At the r2SCAN meta-GGA level, V5Ga (Cmmm, No. 65) shows an elastic tensor component C11 of 249 GPa, an elastic tensor component C12 of 77.4 GPa, an elastic tensor component C13 of 122 GPa, an elastic tensor component C22 of 225 GPa, an elastic tensor component C23 of 106 GPa and an elastic tensor component C33 of 233 GPa. At the r2SCAN meta-GGA level, Sr2PdCuN (P4/mmm, No. 123) shows a cell volume per atom of 20.7 Å³ per atom. At the r2SCAN+U level, InCrTeO6 (P-31c) shows a main component Vzz of the EFG tensor at In of -1.10 ×10²¹ V/m², an EFG asymmetry (In) of 0.01, a modulus of the indium nuclear quadrupole coupling e²Qq/h of 20.5 MHz, a highest pure quadrupole resonance frequency of indium of 3.42 MHz, a main component Vzz of the EFG tensor at Cr of 0.78 ×10²¹ V/m² and an EFG asymmetry (Cr) of 0.03. According to HSE06 hybrid DFT, AuS (C2/m, No. 12) has a calculated band gap of 0.97 eV. At the r2SCAN+U level, CeYbAl2O6 (Imm2, No. 44) shows a formation enthalpy of -3.59 eV per atom. According to r2SCAN meta-GGA, Sc8CN3S3 (R-3m, No. 166) has a Sc 3d partial density of states at the Fermi level per eV per Sc atom of 0.63, a C 2p partial density of states at the Fermi level per eV per C atom of 0.029, a N 2p partial density of states at the Fermi level per eV per N atom of 0.047 and a S 3p partial density of states at the Fermi level per eV per S atom of 0.059. According to r2SCAN meta-GGA, Cu2Al3 (P-3m1, No. 164) has an elastic tensor component C11 of 216 GPa, an elastic tensor component C12 of 88.2 GPa, an elastic tensor component C13 of 47.4 GPa, an elastic tensor component C33 of 264 GPa, an elastic tensor component C44 of 62.1 GPa and an elastic tensor component C14 of -25.7 GPa. According to r2SCAN meta-GGA, LiHfAu (P4/nmm, No. 129) has a density of states at the Fermi level of 0.57 per eV per atom.